Simulation summary

mBJ gives monoclinic GeSn₂N₄ (P2₁/m) a calculated smallest direct gap of 1.926 eV.